First-principles data

hexagonal InN(11-20), 7.1 Å film; PW91 (remark: doubtful: it includes the strain energy of another functional's geometry); surface formation energy: 1.30 J m⁻²
beta-Ge3N4(0001) (P6_3/m, no. 176), 7.8 Å film; PBE; surface formation energy: 1.94 J m⁻²
GeSi2N4(010) (P2_1/m, no. 11), 5.9 Å film; PET-MAD-S 1.6+D3(BJ) (machine-learned potential); surface formation energy: 2.86 J m⁻²
KF (Fm-3m), (001) surface, 5.3 Å film; SCAN (remark: doubtful: it includes the strain energy of another functional's geometry); surface formation energy: 0.24 J m⁻²
NaSb(001) (P2_1/c, no. 14), 16.4 Å film; PBEsol; surface formation energy: 0.23 J m⁻²
VCoSi(100) (Pnma, no. 62), 5.9 Å film; WC (remark: doubtful: it includes the strain energy of another functional's geometry); surface formation energy: 3.52 J m⁻²
beta-Si3N4(0001) (P6_3/m, no. 176), 7.3 Å film; vdW-DF-cx (remark: doubtful: it includes the strain energy of another functional's geometry); surface formation energy: 3.16 J m⁻² [experiment: Si3N4 (phase not stated): mean surface energy = 1.8 J/m² (powder, clean, not oxidised)]
hcp Pb(0001), 14.6 Å film; PBE; surface formation energy: 0.32 J m⁻² [experiment: Pb (Fm-3m): mean surface energy = 0.56 J/m² (generally measured just below the melting point)]
Mo5As4(110) (I4/m, no. 87), 13.7 Å film; PBE; surface formation energy: 0.95 J m⁻²
brookite (TiO2), (010) surface plane, 13.9 Å film; LDA (remark: doubtful: it includes the strain energy of another functional's geometry); surface formation energy: 1.25 J m⁻² [experiment: TiO2 (brookite, Pbca): mean surface energy = 1 J/m² (calorimetry)]
CoNiGeSi(110) (Pmm2, no. 25), 4.4 Å film; LDA (remark: doubtful: it includes the strain energy of another functional's geometry); surface formation energy: 1.47 J m⁻²
Ag2IBr(100) (P4/nmm, no. 129), 6.4 Å film; PBE+D3(BJ) (remark: doubtful: it includes the strain energy of another functional's geometry); surface formation energy: 0.40 J m⁻²
ZrNiSi2(100) (Pmn2_1, no. 31), 7.7 Å film; revPBE (remark: doubtful: it includes the strain energy of another functional's geometry); surface formation energy: 1.17 J m⁻²
K4ZnCSe(11-20) (R3m, no. 160), 11.1 Å film; PBE; surface formation energy: 0.24 J m⁻²
NaPb (P4/mmm), (110) surface, 9.5 Å film; PBE+SOC (remark: doubtful: it includes the strain energy of another functional's geometry); surface formation energy: 0.26 J m⁻²
HgZnS2(11-20) (R3m, no. 160), 5.9 Å film; PBEsol; surface formation energy: 0.35 J m⁻²